Task: estimate the ωB97M-V//ωB97X-D3(BJ) result for dissociative electron capture by gaseous PtCl2 to give PtCl + Cl⁻ (remark: not checked against measurements).
Answer: thermochemical threshold energy at 0 K -0.25 eV

Q: What does r²SCAN-D4//ωB97X-D3(BJ) give for the gas-phase dissociative ionization e⁻ + Hf(NMe2)(OMe) → Hf(NMe2) + OCH3⁺ (rearranged) + 2 e⁻ (remark: not checked against measurements)?
A: The thermochemical threshold energy at 0 K is 12.30 eV.

Q: What does r²SCAN-D4//ωB97X-D3(BJ) give for dissociative electron capture by gaseous CoO(OH)2 to form the CoO(OH)⁻ anion and neutral OH (remark: not checked against measurements)?
A: The thermochemical threshold energy at 0 K is 0.65 eV.

Task: estimate the ωB97M-V//ωB97X-D3(BJ) result for the gas-phase dissociative electron attachment e⁻ + 4-MeC6H4NH2 → C6H6N⁻ (SMILES Nc1cc[c]cc1) + CH3 (parent molecule: 4-methylaniline) (remark: not checked against measurements).
Answer: thermochemical threshold energy at 0 K 3.45 eV

Q: What does r²SCAN-D4//ωB97X-D3(BJ) give for the reaction HfCl3(NH2)(g) + e⁻ → HfCl3⁺(g) + NH2(g) + 2e⁻ (remark: not checked against measurements)?
A: The thermochemical threshold energy at 0 K is 12.27 eV.

Q: What does ωB97M-V//ωB97X-D3(BJ) give for gas-phase negative ion formation via e⁻ + SnH(NH2)3 → Sn(NH2)3⁻ + H (remark: not checked against measurements)?
A: The thermochemical threshold energy at 0 K is 0.98 eV.

Task: estimate the r²SCAN-D4//ωB97X-D3(BJ) result for the dipolar dissociation (DD) channel e⁻ + Ir(CO)(PF3) → [PF3]⁻ + [Ir(CO)]⁺ + e⁻ (gas phase) (remark: not checked against measurements).
Answer: thermochemical threshold energy at 0 K 10.85 eV

Q: What does CCSD(T)//ωB97X-D3(BJ) give for the gas-phase dissociative ionization e⁻ + AlMe2(NEtMe) → AlMe2 + NEtMe⁺ (rearranged) + 2 e⁻ (remark: not checked against measurements)?
A: The thermochemical threshold energy at 0 K is 9.35 eV.

Task: estimate the r²SCAN-D4//ωB97X-D3(BJ) result for dissociative electron ionisation of an isolated SiHBr2I molecule into SiBr2I⁺, atomic hydrogen and 2 outgoing electrons (remark: not checked against measurements).
Answer: thermochemical threshold energy at 0 K 11.00 eV

Q: What does r²SCAN-D4//ωB97X-D3(BJ) give for gas-phase negative ion formation via e⁻ + RhF5 → RhF4⁻ + F (remark: not checked against measurements)?
A: The thermochemical threshold energy at 0 K is -2.52 eV.

Task: estimate the B2GP-PLYP-D3(BJ)//ωB97X-D3(BJ) result for the gas-phase dissociative ionization e⁻ + InH(NH3) → In(NH3) + H⁺ + 2 e⁻ (remark: not checked against measurements).
Answer: thermochemical threshold energy at 0 K 16.04 eV

Task: estimate the B2GP-PLYP-D3(BJ)//ωB97X-D3(BJ) result for the Ir⁻ + S channel of DEA to gaseous IrS (remark: not checked against measurements).
Answer: thermochemical threshold energy at 0 K 2.84 eV

Task: estimate the CCSD(T)//ωB97X-D3(BJ) result for gas-phase negative ion formation via e⁻ + AsH2Br → AsHBr⁻ + H (remark: not checked against measurements).
Answer: thermochemical threshold energy at 0 K 1.30 eV

Task: estimate the ωB97M-V//ωB97X-D3(BJ) result for the gas-phase ion-pair formation e⁻ + ZnCl(iPr-amd) → ZnCl⁻ + iPr-amd⁺ (rearranged) + e⁻ (iPr-amd: N,N'-diisopropylacetamidinato) (remark: not checked against measurements).
Answer: thermochemical threshold energy at 0 K 7.15 eV

Q: What does r²SCAN-D4//ωB97X-D3(BJ) give for the gas-phase dissociative electron attachment e⁻ + InMe2(NC4H8) → InMe2⁻ + NC4H8 (ligand: pyrrolidino) (remark: not checked against measurements)?
A: The thermochemical threshold energy at 0 K is 1.19 eV.

Q: What does PBE0-D3(BJ)//ωB97X-D3(BJ) give for the Ga⁺ + O2CH⁻ ion-pair channel in electron collisions with gas-phase Ga(O2CH) (remark: not checked against measurements)?
A: The thermochemical threshold energy at 0 K is 7.32 eV.